Within DD-PBE0 on HSE06 geometries, Sc at the Ti position in anatase TiO₂ (charge 0, spin 1/2, about C2v symmetry, nucleus: Ti with 6 O at 1.83 to 2.09 Å, 2.09 Å from the atom with the most spin, mean of 2 alike) (remark: a lower, rearranged state exists) is found to have an isotropic ⁴⁷Ti hyperfine coupling a of 2.75 MHz, an axial ⁴⁷Ti hyperfine coupling b (A∥ = a + 2b) of -0.17 MHz, a quadrupole coupling eQVzz/h of ⁴⁷Ti of 22.1 MHz and a net spin on the atom (in its Voronoi cell) of -0.022 electrons.